With PBEsol, we obtain for PdAgPt4Si2 (space group Cm) a Si-site bond length averaged over the 12 nearest neighbours of 2.784 Å.